DFT results

According to HISS, the (010) CrCuBaTe3 surface (P21/m, No. 11) (8.4 Å thick film) has a maximum spin magnetic moment on a single atom of 3.661 μB. According to HSEsol, a 2D sheet of Zr2SSe3 (Pmn21, No. 31) (2 layers thick) (remark: doubtful) has an IP of 6.21 eV. According to SevenNet-0 (machine-learned potential), CdZn2Mg2O5 (Imm2, No. 44) has a v_t (polycrystal) of 2.809 km/s and a Debye temperature from elastic constants of 398.3 K. At the r2SCAN level, the (110) InRh2Y3 surface (P4/mmm, No. 123) (9.5 Å thick film) shows a calculated band-gap energy of 0.00 eV.